Ti3IrCo2 in P-3m1, Ni substituting for Co (site 2 of 3), 1 in 12 / DFT-r2SCAN (remark: doubtful) / substitutional energy 0.38 eV
ordered Hg$_{0.375}$Zn$_{0.625}$S$_{0.5}$Te$_{0.5}$ in Pm, #6, chlorine at the tellurium position (site 4 of 4), 1 in 8 / SOGGA / substitutional energy 0.10 eV
Cd1 Cu2 S3 Se1 Si1 in Cm, #8, tellurium at the sulfur position (site 1 of 2), 1 in 12 / DFT (LDA) (remark: doubtful: it includes the strain energy of another functional's geometry) / substitutional energy 1.36 eV
Cu2 O4 Sn1 Zn1 in Pmm2, #25, indium at the copper position (site 1 of 2), 1 in 8 / r2SCAN+D3(BJ)-ATM / substitutional energy -1.43 eV
Ba1 O4 W1 in C2/c, #15, arsenic at the tungsten position, 1 in 4 / r2SCAN+rVV10 / substitutional energy 5.93 eV
Ag2 Hg1 S2 Se2 Sn1 in C2, #5, tellurium at the selenium position, 1 in 8 / PET-OMAD-S (machine-learned potential) / substitutional energy 0.29 eV
InGaAl2P4 in Amm2, Ti substituting for In, 1 in 4 / DFT-r2SCAN / substitutional energy -0.12 eV
B2 CoFe, iridium at the cobalt position, 1 in 16 / r2SCAN+rVV10 (remark: doubtful: it includes the strain energy of another functional's geometry) / substitutional energy 0.24 eV
Ti4Zr2C5 in C2/m, Nb substituting for Zr, 1 in 6 / DFT-PBEsol / substitutional energy 0.68 eV
ordered Ga$_{0.75}$Al$_{0.25}$Se$_{0.625}$S$_{0.375}$ in P3m1, #156, tellurium at the sulfur position (site 2 of 3), 1 in 9 / rVV10 / substitutional energy 0.84 eV
Sr2IrPt3Ge4 in C222, Ba substituting for Sr, 1 in 6 / PET-OMat-S (machine-learned potential) / substitutional energy 0.44 eV
WMo3Se8 in P-6m2, Sb substituting for W, 1 in 4 / HSE06+D3(BJ) (remark: doubtful: it includes the strain energy of another functional's geometry) / substitutional energy 5.41 eV
N3 W1 Y1 in Pm, #6, carbon at the nitrogen position (site 2 of 3), 1 in 21 / r2SCAN+D3(BJ) (remark: doubtful: it includes the strain energy of another functional's geometry) / substitutional energy 3.83 eV
N6 Nb1 Ti3 Zr2 in P3m1, #156, hafnium at the zirconium position (site 1 of 2), 1 in 8 / DFT-PBEsol / substitutional energy 0.05 eV
Ge1 N4 Y2 Zn1 in Pm, #6, sulfur at the nitrogen position (next to 2 Ge), 1 in 16 / vdW-DF2 (remark: doubtful: it includes the strain energy of another functional's geometry) / substitutional energy -2.20 eV
layered perovskite K$_{2}$ZnF$_{4}$, chlorine at the fluorine position (6-fold site), 1 in 20 / SevenNet-l3i5 (machine-learned potential) / substitutional energy 2.51 eV
Ti2VMoC4 in R3m, W substituting for V, 1 in 4 / r2SCAN+rVV10 / substitutional energy 0.91 eV
MnCoPd3Ni3 in P4mm, Mg substituting for Mn, 1 in 4 / DFT-r2SCAN / substitutional energy 0.23 eV
wolframite-type MgMoO$_{4}$, gallium at the magnesium position, 1 in 4 / DFT-r2SCAN / substitutional energy 3.04 eV
beta-SiC, iron at the silicon position, 1 in 27 / DFT-HSE06 / substitutional energy 4.15 eV
ordered In$_{0.5}$Ga$_{0.25}$Al$_{0.25}$P in Amm2, #38, silicon at the phosphorus position (next to 2 Ga and 2 In), 1 in 24 / DFT (LDA) (remark: doubtful: it includes the strain energy of another functional's geometry) / substitutional energy 1.68 eV
In3 S1 Se2 in C2/m, #12, iodine at the sulfur position, 1 in 6 / rev-vdW-DF2 (remark: doubtful: it includes the strain energy of another functional's geometry) / substitutional energy 0.41 eV
Pt3 Se5 Te1, antimony at the tellurium position in a sheet, 1 in 4 / r2SCAN+SOC (remark: doubtful: it includes the strain energy of another functional's geometry) / substitutional energy 0.81 eV
enargite-type Cu$_{3}$PSe$_{4}$, mercury at the copper position (site 1 of 2), 1 in 12 / vdW-DF2 (remark: doubtful: it includes the strain energy of another functional's geometry) / substitutional energy 0.37 eV